First-principles data

compound  space group  functional  V/N [A^3/atom]
MgCN2  P63/mmc  DFT (PBEsol)  10.9